DFT results

Task: estimate the r2SCAN with HSE06 band edges result for carbon substituting for oxygen in BaAg2O2 (I41/amd) (in equilibrium with the competing phases the host would decompose into).
Answer: energy of defect formation with the Fermi level at the gap centre 10.26 eV

Task: estimate the r2SCAN+rVV10 with HSE06 band edges result for chromium substituting for magnesium in Ba2MgBiSb (Cmc21).
Answer: unpaired-electron count n_unp at a net charge of +1 3, unpaired-electron count n_unp at a net charge of 0 4 and unpaired-electron count n_unp at a net charge of -1 5

Task: estimate the DFT-r2SCAN result for the (100) surface of LaCrOS2 (Pnma) (ending in S over Cr, from the bulk band edges).
Answer: E_vac − E_VBM 5.5 eV

Q: What does r2SCAN+rVV10 give for a (100)-oriented surface of SrS3 (Aea2) (S-terminated, with SrS beneath, from the bulk band edges)?
A: The E_vac − E_CBM is 3.2 eV.

Q: What does r2SCAN with HSE06 band edges give for tellurium substituting for antimony in Ti2FePtSb2 (I-42d) (at the defect's most favorable μ limit) (remark: further charges may be stable)?
A: The energy of defect formation with the Fermi level at the gap centre is 0.67 eV.

Q: What does r2SCAN with HSE06 band edges give for O on As's site in ZnGa2SiAs4 (I-42m) (remark: further charges may be stable)?
A: The ZPL for capture of a valence-band hole (initial charge state 0) is 0.87 eV, the relaxation energy for hole capture in charge state 0 is 0.40 eV, the mean phonon energy ħω for hole capture at q = 0 is 20 meV, the classical nonradiative hole-trapping barrier (defect charge 0 before capture) is 0.13 eV, the free-to-bound emission peak (radiative hole capture, initial q = 0) is 0.47 eV and the emission FWHM at room temperature for hole capture in charge state 0 is 0.35 eV.

Task: estimate the DFT-r2SCAN result for a self-trapped electron in alpha-TeO2 (P41212).
Answer: polaron binding energy 0.48 eV, depth of the level below the bottom of the conduction band 2.61 eV and lattice deformation energy 2.13 eV

Task: estimate the DFT-r2SCAN result for the (102) surface of LaBi2O4I (P4/mmm) (ending in O over O and LaBi2I, from the bulk band edges).
Answer: E_vac − E_VBM 5.7 eV

Q: What does DFT-r2SCAN give for the (010) surface of Sc6Se2S (P21/c) (ending in Sc over Sc and Se)?
A: The work function Φ is 3.2 eV.

Q: What does DFT-r2SCAN give for a (010)-oriented surface of ZnPdPt2O6 (Cmmm) (terminated by half a layer of ZnPd, with 2 O beneath)?
A: The surface energy γ is 1.8 J/m².

Q: What does DFT-HSE06 give for a (010)-oriented surface of Ba2NbWN5 (Cmc21) (terminated by half a layer of N, with N and W beneath, from the bulk band edges)?
A: The E_vac − E_VBM is 5.9 eV.

Task: estimate the DFT-r2SCAN result for a (20-1)-oriented surface of V6O13 (C2/m) (VO-terminated, with 2 O beneath).
Answer: work function Φ 4.9 eV